Calculated properties

formula	space group	functional	result
CaCmV2O6	Pc	r²SCAN+U	magnitude of the Cm spin magnetic moment with spin-orbit coupling 6.21 μB; total spin mag. moment incl. SO coupling 3.83 μB per formula unit
Ta2MoCo	P4/mmm	r2SCAN	magnitude of the Co spin magnetic moment with spin-orbit coupling 1.53 μB; total spin mag. moment incl. SO coupling 1.23 μB per formula unit
UBr2Cl	Cmcm	r²SCAN+rVV10	magnitude of the U spin magnetic moment with spin-orbit coupling 2.58 μB; total spin mag. moment incl. SO coupling 2.90 μB per formula unit
Zr5CoSn3	P63/mcm	r2SCAN	magnitude of the Co spin magnetic moment with spin-orbit coupling 1.56 μB; total spin mag. moment incl. SO coupling 0.70 μB per formula unit